First-principles data

Crystal	Space group	Method	Remark	Site magnetic moment (max.) [μB]	Magnetization [T]	Absolute DOS spin polarization at EF [%]
Y3CP	C2/m, No. 12	r²SCAN	the magnetic order is undecided	0.03	0.04	24